| crystal | case | theory | remark | result |
|---|---|---|---|---|
| pristine TiN(100) | reaction ZrCp(NMe2)3 → Zr(C5H5)(NMe2)2* + NMe2* (ZrCp(NMe2)3 = (cyclopentadienyl)tris(dimethylamido)zirconium) at a full inhibitor layer of butanethiol (bound by BuSH → C4H9S* + ½ H2; 5.6 per nm²), 1.78 nm² supercell | optB88-vdW//r²SCAN+rVV10 | not checked against measurements; a surface atom is drawn up, over an unknown barrier; from a constrained structure, not a true saddle; its electronic state is in doubt; the inhibitors move aside, over an unknown barrier; the reference layer relaxed to a lower form | apparent activation energy relative to the separated reactants 5.35 eV; energy barrier with respect to the adsorbed state 6.11 eV; shift of the transition-state energy by the inhibitor, inhibited less uninhibited surface, each at its best site 6.78 eV |
| a-HfO2 (6.7 OH/nm²) | reaction O-H* + InCp → O-In* + CpH (InCp = (cyclopentadienyl)indium), supercell area 1.19 nm², p_gas = 10 Pa | transition-state theory on rev-vdW-DF2//r²SCAN+rVV10 | this method missed its lab check on sticking probabilities; one patch of a glass that a learned potential made | log10 of the site-normalised net rate (s⁻¹) at 150 °C, parallel reactions not considered 0.7; log10 of the site-normalised net rate (s⁻¹) at 250 °C, parallel reactions not considered 0.5; log10 of the site-normalised net rate (s⁻¹) at 350 °C, parallel reactions not considered 0.5; log10 of the site-normalised net rate (s⁻¹) at 450 °C, parallel reactions not considered 0.4 |
| bare copper(111) | tetrakis(dimethylamido)hafnium adsorbed on a full inhibitor layer of isopropanol (bound by iPrOH → C3H7O* + ½ H2; 3.4 per nm²), 1.48 nm² supercell | r²SCAN+rVV10 | - | nearest-neighbour distance from the molecule's H to surface Cu 2.36 angstrom; height of the precursor Hf atom above the topmost heavy atom of the undisturbed layer 2.7 angstrom; Bader charge of the adsorbate -0.01 e |
| a-Al2O3 (7.2 OH/nm²) | reaction C8H11O2Si* + H2 → C8H12O2Si + H* at a full inhibitor layer of trimethoxy(phenyl)silane (bound by SiPh(OMe)3 + H* → SiC8H11O2* + CH4O; 1.8 per nm²), supercell area 1.11 nm², p_gas = 10 Pa | transition-state theory on HSE06-D3(BJ)//r²SCAN+rVV10 | r2SCAN+rVV10 missed its lab check on layers' densities and losses; a higher saddle may lie on the way; one patch of a glass that a learned potential made; the slab has a lower form | log10 of the site-normalised net rate (s⁻¹) at 150 °C, parallel reactions not considered -21.0; log10 of the site-normalised net rate (s⁻¹) at 250 °C, parallel reactions not considered -16.6; log10 of the site-normalised net rate (s⁻¹) at 350 °C, parallel reactions not considered -13.7; log10 of the site-normalised net rate (s⁻¹) at 450 °C, parallel reactions not considered -11.5 |
| model native oxide of Mo (amorphous MoO3, 4.1 OH per nm²) bearing O-MoO2Br* from O-H* + MoO2Br2 → O-MoO2Br* + HBr | H2 adsorbed, 1.46 nm² supercell | rev-vdW-DF2//r²SCAN+rVV10 | not checked against measurements; one patch of a glass that a learned potential made; the precursor's own reaction is doubtful | molecular adsorption energy, E(surface + molecule) − E(surface) − E(molecule) -0.07 eV |
| bare cobalt(0001) | reaction C5H14NSi* → CH3* + C4H11NSi* at a full inhibitor layer of (dimethylamino)trimethylsilane (bound by SiMe3(NMe2) → SiC5H14N* + ½ H2; 2.0 per nm²), 1.47 nm² supercell | rev-vdW-DF2//r²SCAN+rVV10 | r2SCAN+rVV10 missed its lab check on layers' densities and losses | activation barrier 0.93 eV |
| bare tungsten(110) | reaction Hf(NMe2)4 → Hf(NMe2)3* + NMe2* (Hf(NMe2)4 = tetrakis(dimethylamido)hafnium) at a full inhibitor layer of (dimethylamino)dimethyl(3,3,3-trifluoropropyl)silane (bound by SiMe2(C2H4CF3)(NMe2) → SiC6H13NF3* + CH3*; 1.3 per nm²), 1.48 nm² supercell | optB88-vdW//r²SCAN+rVV10 | not checked against measurements; the inhibitors move aside, over an unknown barrier | reaction energy from the separated reactants to the adsorbed products -0.61 eV |
| bare Ru(0001) | reaction RuO4 → RuO4* (between the inhibitors) at a full inhibitor layer of 1-hexyne (bound by BuCCH → C6H9* + ½ H2; 6.3 per nm²), less one molecule per cell,, 1.57 nm² cell, gas at 10 Pa | transition-state theory on rev-vdW-DF2//r²SCAN+rVV10 | not checked against measurements; from a constrained structure, not a true saddle; the adsorbed precursor is ionized, so this holds only at about one per cell; the top may be a constrained point on the way into the layer; with estimated vibrations | log10 of the site-normalised net rate (s⁻¹) at 150 °C, parallel reactions not considered 3.4; log10 of the site-normalised net rate (s⁻¹) at 250 °C, parallel reactions not considered 2.3; log10 of the site-normalised net rate (s⁻¹) at 350 °C, parallel reactions not considered -0.1 |
| pristine NiAl(110) | reaction MoOCl4 → MoCl4* + O*, 0.92 nm² supercell | r²SCAN+rVV10 | not checked against measurements | reaction energy from the separated reactants to the adsorbed products -3.66 eV |
| OH-terminated wurtzite ZnO(0001) with a bridging hydroxyl density of 5.6 nm⁻² | reaction HfCl4 → HfCl3* + Cl* at a full inhibitor layer of (dimethylamino)trimethylsilane (bound by SiMe3(NMe2) + H* → SiC3H9* + C2H7N; 2.8 per nm²), supercell area 1.44 nm², p_gas = 10 Pa | transition-state theory on ωB97M-V//r²SCAN+rVV10 | not checked against measurements; a product has no bond to the surface, and might desorb; a surface atom is drawn up, over an unknown barrier; the polar slab has an unscreened field; the product can fall back, so it assumes a further step that takes 1 s; with estimated vibrations | log10 of the site-normalised net rate (s⁻¹) at 150 °C, parallel reactions not considered -8.2; log10 of the site-normalised net rate (s⁻¹) at 250 °C, parallel reactions not considered -7.2; log10 of the site-normalised net rate (s⁻¹) at 350 °C, parallel reactions not considered -7.9 |
| disordered RuO2 layer on Ru(0001), with 3.8 OH per nm² (a model of ruthenium's native oxide) | reaction O-H* + Hf(NMe2)4 → O-Hf(NMe2)3* + HNMe2 (Hf(NMe2)4 = tetrakis(dimethylamido)hafnium) at a full inhibitor layer of pyridine (bound by pyridine → pyridine*; 1.9 per nm²), less one molecule per cell,, 1.57 nm² cell, gas at 10 Pa | transition-state theory on r²SCAN+rVV10 | not checked against measurements; from a constrained structure, not a true saddle; one patch of a glass that a learned potential made; with estimated vibrations | log10 of the back-reaction rate constant in s⁻¹ at 250 °C 10.6; log10 of the reaction probability at 250 °C 0.0 |
| wurtzite-structure (B4) CoO(0001) with 5.7 bridging OH per nm², standing in for the native oxide of cobalt | reaction RuCpEt(CO)2 → Ru(C5H5)Et(CO)* + CO (RuCpEt(CO)2 = dicarbonyl(cyclopentadienyl)(ethyl)ruthenium), supercell area 1.40 nm², p_gas = 10 Pa | transition-state theory on optB88-vdW//r²SCAN+rVV10 | r2SCAN+rVV10 missed its lab check on sticking probabilities; a higher saddle may lie on the way; other bonds change too; this method nearly closes the oxide's gap; with estimated vibrations | log10 of the site-normalised net rate (s⁻¹) at 150 °C, parallel reactions not considered -10.7; log10 of the site-normalised net rate (s⁻¹) at 250 °C, parallel reactions not considered -9.0; log10 of the site-normalised net rate (s⁻¹) at 350 °C, parallel reactions not considered -7.8; log10 of the site-normalised net rate (s⁻¹) at 450 °C, parallel reactions not considered -7.0 |
| Si0.5Ge0.5(100)-(2×1) slab with one H adsorbed on each atom of the surface dimers | reaction Si-H* + Hf(NEtMe)4 → Si-NEtMe* + HfH(NEtMe)3 (Hf(NEtMe)4 = tetrakis(ethylmethylamido)hafnium), supercell area 1.22 nm², p_gas = 10 Pa | transition-state theory on HSE06-D3(BJ)//r²SCAN+rVV10 | r2SCAN+rVV10 missed its lab check on sticking probabilities; a lower path may exist; crowded by its periodic images; one random arrangement of the alloy; with estimated vibrations | log10 of the site-normalised net rate (s⁻¹) at 150 °C, parallel reactions not considered -2.8; log10 of the site-normalised net rate (s⁻¹) at 250 °C, parallel reactions not considered -2.8; log10 of the site-normalised net rate (s⁻¹) at 350 °C, parallel reactions not considered -2.8; log10 of the site-normalised net rate (s⁻¹) at 450 °C, parallel reactions not considered -2.7 |
| a-SiO2 (4.1 OH/nm²) | bis(ethylcyclopentadienyl)ruthenium adsorbed on a full inhibitor layer of (tert-butyl)(dimethylamino)dimethylsilane (bound by SiMe2(tBu)(NMe2) + H* → SiC6H15* + C2H7N; 2.1 per nm²), less one molecule per cell,, 1.45 nm² supercell | transition-state theory on ωB97M-V//r²SCAN+rVV10 | not checked against measurements; one patch of a glass that a learned potential made; the slab has a lower form; with estimated vibrations | Arrhenius activation energy of molecular desorption at 250 °C 0.94 eV; log10[k_des,mol (s⁻¹)] at 150 °C 7.0; log10[k_des,mol (s⁻¹)] at 250 °C 9.1; log10[k_des,mol (s⁻¹)] at 350 °C 10.6 |
| amorphous Si3N4 with 4.3 NH2 and 4.3 NH per nm² | reaction N-H* + HfCp(NMe2)3 → N-Hf(C5H5)(NMe2)2* + HNMe2 (HfCp(NMe2)3 = (cyclopentadienyl)tris(dimethylamido)hafnium) at a full inhibitor layer of octylphosphonic acid (bound by OctPO3H2 + NH2* → PC8H18O3* + NH3; 4.3 per nm²), 1.16 nm² cell, gas at 10 Pa | transition-state theory on ωB97M-V//r²SCAN+rVV10 | not checked against measurements; from a constrained structure, not a true saddle; its edge-sharing tetrahedra may be unusually reactive; one patch of a glass that a learned potential made; other bonds change too; the slab has a lower form; with estimated vibrations | log10 of the surface reaction rate constant relative to the adsorbed state, k in s⁻¹, T = 250 °C -121.3 |
| 2×1-reconstructed Ge(100) with both atoms of each dimer terminated by one H apiece | reaction Ge-H* + SiCl4 → Ge-Cl* + SiHCl3, 1.28 nm² supercell | ωB97M-V//r²SCAN+rVV10 | not checked against measurements | reaction energy from the separated reactants to the adsorbed products -0.24 eV; overall reaction energy, separated reactants to separated products 0.09 eV; product desorption energy 0.33 eV |